Cu3Pt (space group Pmm2, orthorhombic), ε_[010] = -2%, uniaxial; optB88-vdW; theoretical energy gap 0.00 eV [lab value: unstrained Cu3Pt (disordered fcc (A1), Fm-3m): band gap = 0 eV (metallic, no gap)]
ordered InP0.25As0.25Sb0.5 (space group Aem2, orthorhombic), under 2 GPa; DFT-r2SCAN; cell volume per atom 29.8 Å³ per atom
AlKO2 (space group Pbca, orthorhombic); DFT-PBEsol; frequency of the lowest Γ-point optical mode (negative values denote imaginary frequencies) 10.28 cm-1; orientationally averaged electronic relative permittivity ε_r,∞ 2.767; n_∞ (orientational average) 1.663 [lab value: refractive index = 1.603 (at 589 nm)]
Ba4Ga (space group I4/m, tetragonal); DFT-r2SCAN; density of states within about 0.2 eV of the Fermi energy 0.829 states/eV per atom; Hill-averaged shear modulus G_H 6.24 GPa; modulus of elasticity (Hill average) 15.84 GPa; elastic stiffness c11 14.86 GPa; elastic stiffness c12 10.47 GPa; elastic stiffness c13 5.78 GPa
WCo3Ni4 (space group I4/mmm); DFT-PBEsol; ΔH_f -0.01 eV per atom
La2P3Pd2Pt2 (space group I-4m2, tetragonal); TASK; density of states within about 0.2 eV of the Fermi energy 0.197 states/eV per atom
Sc8Si (space group I4/mmm, tetragonal), constrained to the Hf8Si lattice; DFT-r2SCAN; density of states within about 0.2 eV of the Fermi energy 1.589 states/eV per atom; Hill-averaged shear modulus G_H 30.83 GPa; modulus of elasticity (Hill average) 82.02 GPa; elastic stiffness c11 130.2 GPa; elastic stiffness c12 42.42 GPa; elastic stiffness c13 70.51 GPa
Ag2BiSnTe4 (space group Cmmm, orthorhombic); DFT-r2SCAN; density 7.529 g/cm^3; mean nearest-neighbor separation 3.062 Å
AgIn2Mg2PdZr2 (space group P-4m2, tetragonal); DFT-r2SCAN; theoretical energy gap 0.00 eV
FeIrTaTi (space group F-43m, cubic); DFT-PBEsol; elastic stiffness c12 204.4 GPa; elastic stiffness c44 80.49 GPa; largest single-site spin moment (m_max) 1.609 μB; Poisson's ratio ν_H in the Hill approximation 0.374; polycrystalline P-wave velocity 4.852 km/s; aggregate shear-wave velocity V_S 2.174 km/s
AgIn2LiSe4 (space group I-4, tetragonal); r2SCAN+D3(BJ); effective mass of electrons 0.16 m0
ordered TiV2Mo0.5W0.5C2 (space group Cm, monoclinic); DFT-HSE06; ΔH_f -0.58 eV per atom
Ni6IrCo (space group P4/mmm); DFT-PBEsol; lattice constant a 4.995 Å; c lattice constant 3.511 Å; density 11.44 g/cm^3; mean nearest-neighbor separation 2.464 Å
PuSb (space group P4/mmm, tetragonal); DFT-r2SCAN (remark: doubtful: it relaxed to a cell whose proportions differ from the given one's by over 8%); ΔH_f -0.92 eV per atom [lab value: PuSb (Fm-3m): formation enthalpy = -150 kJ/mol (298 K)]
Au2CuBi (space group P4/mmm); DFT-PBEsol (remark: without LO-TO splitting); highest Γ-point phonon frequency 160 cm-1
Ba2SnTiO6 (space group Fm-3m), -3% uniaxial strain along [110]; DFT-PBEsol; cell volume per atom 13.1 Å³ per atom
C14H8N2 (space group P21); DFT (LDA) (remark: doubtful: this method may have relaxed the cell to another structure than the given one); effective mass of electrons 2.28 m0
MoW3S7Te (space group P3m1); rVV10; Hill-averaged shear modulus G_H 37.03 GPa; modulus of elasticity (Hill average) 91.37 GPa; elastic stiffness c11 207.9 GPa; elastic stiffness c12 48.15 GPa; elastic stiffness c13 13.17 GPa
BaHfLi2Se4 (space group I-42m, tetragonal); DFT-r2SCAN; direction-averaged hole mass m_h (harmonic mean) 0.820 m0
AgCu5Ni2 (space group I4/mmm, tetragonal); DFT-PBEsol; cell volume per atom 11.7 Å³ per atom
ordered In0.25Ga0.75Sb0.5As0.5 (space group P3m1, trigonal), ε_[1-100] = +2.4%, uniaxial; PET-MAD-S 1.6 (machine-learned potential); strain energy 3.698 meV/atom; uniaxial normal stress (compression negative) 1.792 GPa
BaLi4Sb2 (space group R-3m, rhombohedral); r2SCAN+rVV10; effective mass of electrons 0.40 m0
InOSc2 (space group R-3m, rhombohedral); DFT-PBEsol; cell volume per atom 16.3 Å³ per atom
AlMnNb (space group P63/mmc, hexagonal), ferromagnetic; DFT-r2SCAN (remark: doubtful); ΔH_f -0.27 eV per atom
AlFe2Ga2Ir2Zr (space group P-4m2, tetragonal); DFT-PBEsol; cell volume per atom 13.6 Å³ per atom
CdF6Hf (space group P3, trigonal); SevenNet-l3i5 (machine-learned potential); cell volume per atom 17.7 Å³ per atom
BCo2 (space group I4/mcm, tetragonal), under 7.5 GPa; DFT-r2SCAN; magnetic moment per atom 0.87 Bohr magnetons per atom [lab value: BCo2 (Al2Cu type, I4/mcm) at ambient pressure: saturation moment per atom = 0.507 μB (bulk magnetic measurements)]
ordered In0.25Ga0.75P0.25Sb0.75 (space group Amm2, orthorhombic); PBE0; photon energy at which the absorption coefficient reaches 10 μm⁻¹ 2.433 eV; reflectivity R(λ = 589 nm) 33.89 %; index of refraction at 589 nm 3.768; index of refraction at 193 nm 1.580; imaginary part of the refractive index at 193 nm 2.891
Mo4GaGeC2 (space group P-6m2), -4.5% uniaxial strain along [0001]; DFT-r2SCAN; mean lateral strain ε_lat 1.922 %
PbS3Ti (space group Pm-3m, cubic); TPSS; cell volume per atom 21.4 Å³ per atom
delafossite CuLaO2 (space group R-3m, rhombohedral); DFT-HSE06; effective mass of electrons 0.69 m0
Cr3GaTiSe8 (space group R3m), spins up-up-down; M06-SX; theoretical energy gap 1.08 eV